## fluorine-passivated α-Al2O3(0001) with 15.3 fluorine atoms per nm², ligand transfer F* + SiCl(CH3)3 → Cl* + SiF(CH3)3, which hands Cl to a top Al atom (originally bonded to 3 O and 3 F), 1.37 nm² supercell
rev-vdW-DF2//r2SCAN+rVV10 results
remark: not checked against measurements; a surface atom is also pulled from its site; the product has a lower form
ΔE_rxn (separated reactants → separated products): 2.14 eV
desorption energy (E_des) of the gas-phase product: 0.86 eV

## (101) face of α-cristobalite SiO2 carrying 4.9 NH2 per nm², etch step (*O)2SiF2 + HF(g) + HF(g) → (*O)SiF3 + *OH + HF(g) (HF breaking the Si-O back bond, with a second HF as the proton's relay; once the site has reacted with 1 HF), cell area 1.63 nm²
rev-vdW-DF2//r2SCAN+rVV10 results
remark: r2SCAN+rVV10 missed its lab check on barriers; a higher saddle may lie on the way; the surface is metastable, as it has a lower form
E_act (adsorbed reactants → TS): 1.30 eV
ΔE‡ measured from the separated reactants: 0.02 eV
backward barrier from the surface-bound products: 0.69 eV